Simulation summary

Within B2GP-PLYP-D3(BJ)//ωB97X-D3(BJ), the gas-phase dissociation RhMe2 → RhMe + CH3 (remark: not checked against measurements; a ground state's spin is unsure) is found to have a bond dissociation energy at 0 K of 2.38 eV.

Within PBEsol on HSE06 geometries, a monovacancy (V_Si) in silicon (charge -1, spin 1/2, about C2v symmetry, nucleus: Si with 4 Si at 2.36 to 2.38 Å, 4.05 Å from the atom with the most spin, mean of 2 alike) (remark: not the lowest state that a search found; the ground state is unsure) is found to have a net spin on the atom (in its Voronoi cell) of 0.026 electrons.

A Mo atom (bonded to 6 S at 2.39 to 2.40 Å; 3.1 Å into the monolayer MoS2 from the interface) in a stack of amorphous HfO2 on monolayer MoS2 was studied in HSE06 on HSE06+D3(BJ) geometries (remark: one small model of the interface), where its intrinsic-atomic-orbital (IAO) charge of Mo (ground state) equals 0.41 e.

the gas-phase dissociative ionization e⁻ + ZnMe(SMe) → Zn(SMe)⁺ + CH3 + 2 e⁻ was studied in r²SCAN-D4//ωB97X-D3(BJ) (remark: not checked against measurements), where its thermochemical threshold energy at 0 K equals 10.80 eV.

Within HSE06 on r²SCAN geometries, an O atom (bonded to 1 In, 2 Ga and 1 Zn; 3.09 Å from the defect) at an O vacancy (charge 0; the missing O was bonded to 2 Ga and 1 Zn; nearest metals Ga at 1.6 Å, Ga at 1.6 Å, Zn at 2.0 Å, Zn at 3.8 Å and In at 3.8 Å) in InGaZnO₄ (amorphous) (remark: such values missed their lab check; a learned potential made the glass) is found to have a quadrupole coupling C_Q of ¹⁷O of 3.01 MHz.

the gas-phase dissociation BH3(NHMe2)⁺ → BH3 + HNMe2⁺ was studied in ωB97M-V//ωB97X-D3(BJ) (remark: not checked against measurements), where its dissociation energy at 0 K equals 0.84 eV.

the aqueous conversion of [Ni(OH)3(H2O)3]⁻ (distorted octahedral, triplet) to [Ni(OH)3(H2O)2]⁻ (square pyramidal, triplet) (balanced by liquid water) was studied in r²SCAN-D4/SMD//B3LYP-D4 with no outer waters (remark: not checked against measurements), where its standard Gibbs energy change at 25 °C equals 0.5 kJ/mol.

Within HSE06 on r²SCAN geometries, an In atom (bonded to 5 O; to 6 O without the defect; 2.53 Å from the defect) at an O vacancy holding one H (charge +1; as H on metal; the missing O was bonded to 4 In; nearest metals In at 2.1 Å, In at 2.1 Å, In at 2.4 Å, In at 2.5 Å and In at 3.6 Å) in amorphous In-Zn oxide (In:Zn = 1:1) (remark: such values missed their lab check, which had only other elements; a learned potential made the glass) is found to have a quadrupole coupling C_Q of ¹¹⁵In of -252 MHz.

the gas-phase dissociation Si(iPr)F3 → SiF3 + iPr was studied in ωB97M-V//ωB97X-D3(BJ) (remark: not checked against measurements), where its bond dissociation energy at 0 K equals 4.07 eV.

Within LAK on r²SCAN geometries, an O atom (bonded to 1 Ga and 3 Zn; 3.21 Å from the defect) at interstitial H (charge -1; as H on metal; nearest metals Zn at 1.5 Å, In at 2.0 Å, In at 3.3 Å, Zn at 3.6 Å and In at 3.7 Å) in amorphous 1:1:2 indium-gallium-zinc oxide (remark: such values missed their lab check; a learned potential made the glass; usually not the lowest form at this charge; includes a lasting rearrangement of the glass; the sign means little, as η is near 1) is found to have a quadrupole coupling C_Q of ¹⁷O of 1.94 MHz.

Within ωB97M-V//ωB97X-D3(BJ), gaseous CH3NHC(CH3)NCH2 (remark: not checked against measurements) is found to have an adiabatic ionization energy of 5.62 eV.

the tetragonal (P42/nmc) phase of Hf₀.₅Zr₀.₅O₂ with cation-site Nb on 12.5% of cation sites and anion-site N on 6.25% of anion sites (stress-free, one quasi-random Hf14Zr14Nb4O60N4 cell) was studied in r²SCAN+rVV10 (remark: not checked against measurements), where its shortest edge of the pseudocubic cell equals 5.063 Å, its middle edge of the pseudocubic cell equals 5.063 Å and its longest edge of the pseudocubic cell equals 5.218 Å.

Within r²SCAN + T-matrix and Boltzmann transport, Si on P's site in zinc-blende InP [F-43m] (charge -1, no free-carrier scattering, 1e20 defects/cm³) (remark: this method missed its lab check on dopants that give free carriers; the defect's scattering is probably a little low; the change in the bonds probably reaches beyond the atoms calculated) is found to have a mean phonon-defect scattering rate (0.5 THz) of 0.0043 ns⁻¹, a mean phonon-defect scattering rate (1 THz) of 0.11 ns⁻¹, a mean phonon-defect scattering rate (1.5 THz) of 2.5 ns⁻¹, a mean phonon-defect scattering rate (2 THz) of 21 ns⁻¹ and a mean phonon-defect scattering rate (3 THz) of 18 ns⁻¹.

an isolated system of one neutral krypton atom and one neutral lutetium atom (lowest electronic state found) was studied in scalar-relativistic r²SCAN, where its energy of the next electron configuration found above the lowest (2 Å apart) equals 0.15 eV, its energy of the next electron configuration found above the lowest (2.2 Å apart) equals 0.08 eV, its energy of the next electron configuration found above the lowest (2.4 Å apart) equals 0.01 eV, its energy of the next electron configuration found above the lowest (2.6 Å apart) equals 0.04 eV, its energy of the next electron configuration found above the lowest (2.8 Å apart) equals 0.07 eV and its energy of the next electron configuration found above the lowest (3 Å apart) equals 0.08 eV.

Within DFT-HSE06, the N adatom defect in free-standing monolayer MoTe₂ (2H phase) (remark: the same atoms are lower as another defect; such values missed their lab check) is found to have a transition level above valence band (+2/+1) of -0.26 eV, a transition level below conduction band (+2/+1) of 1.83 eV, a transition level relative to the vacuum level (+2/+1) of -5.48 eV, a transition level above valence band (+1/0) of 0.57 eV, a transition level below conduction band (+1/0) of 1.00 eV and a transition level relative to the vacuum level (+1/0) of -4.64 eV.

A N-on-O substitution next to the Cu interstitial (N_O–Cuᵢ) in alpha-quartz silica [P3₂21] (charge +1, spin 1/2, about C1 symmetry, nucleus: O with 2 Si at 1.64 to 1.67 Å and 1 Cu at 2.20 Å, 2.2 Å from the atom with the most spin) was studied in PBEsol on HSE06 geometries, where its isotropic ¹⁷O hyperfine coupling a equals -26.9 MHz, its axial ¹⁷O hyperfine coupling b (A∥ = a + 2b) equals -5.66 MHz and its net spin on the atom (in its Voronoi cell) equals 0.032 electrons.